Simulation summary

With DFT (r2SCAN), we obtain for Rb2MnS2 (Ibam) (remark: not the ground state) a largest local magnetic moment (spin contribution) of 4.220 Bohr magnetons.
With DFT (PBEsol), we obtain for TiVO4 (Pc) an average DOS within approximately ±0.4 eV of the Fermi level of 0.373 states/eV per atom, a spin polarisation of the electronic states near the Fermi level of 82.14 % and a largest local magnetic moment (spin contribution) of 0.707 Bohr magnetons.
With DFT (LDA), we obtain for a 2D sheet of ordered Hf0.5Zr0.5Se3 (Pm) (1L) (remark: doubtful) an electron affinity χ of 5.32 eV.
Calculations on ScGa3O6 (R3) with SevenNet-l3i5 (machine-learned potential) yield a volume per atom of 10.5 Å3/atom.